CoNiCuAl2 [P3m1, no. 156]
functional: hybrid DFT (HSE06)
compression modulus: 144 GPa